DFT (PBE) gives tetragonal Re₃Mn₃In₂C₂ in P4mm, #99 (remark: not the ground state) a density of states within about 0.2 eV of the Fermi level of 0.938 states/eV per atom, a spin polarisation near the Fermi level of -5.15 % and a largest spin moment on one atom of 2.401 μB.
DFT (PBEsol) predicts that hexagonal In₃Br₂I in P6̄m2, #187 has a density of 4.912 g/cm³, a mean distance to the nearest neighbour of 3.273 Å, a lattice constant a of 4.449 Å, a lattice constant c of 12.45 Å and a mean distance from the In site to its 6 nearest neighbours of 3.303 Å.
PET-OMat-S (machine-learned potential) predicts that rhombohedral PbMgSSe in R3m, #160 has a volume of 28 Å³ per atom.
DFT-LDA gives cubic FeNi in Pm3̄m, #221 a density of states within about 0.2 eV of the Fermi level of 1.564 states/eV per atom, a spin polarisation near the Fermi level of -83.57 % and a largest spin moment on one atom of 2.531 μB. In the lab, Fe0.5Ni0.5 (alloy, Fm-3m) shows an ordered moment of 2.6 μB (for Fe, neutron diffraction and magnetometry).